At the r²SCAN+rVV10 level, HfS₂ (hafnium disulfide) (R3̄m) shows a density of 5.468 g/cm3, an average nearest-neighbour interatomic distance of 2.542 angstrom, a lattice constant a of 3.630 angstrom, a lattice parameter c of 19.37 angstrom and a ⟨dNN⟩ (Hf site, 6-fold coordination) of 2.542 angstrom. When HfS2 (P-3m1) is measured, the density is 6.03 g/cm³.
At the GGA-PBEsol level, the rubidium thallium zinc phosphide RbTlZn₂P₂ (P3̄m1) shows a density of 5.551 g/cm3, an average nearest-neighbour interatomic distance of 2.694 angstrom, a lattice constant a of 4.033 angstrom, a lattice parameter c of 10.25 angstrom and a ⟨dNN⟩ (P site, 3-fold coordination) of 2.331 angstrom.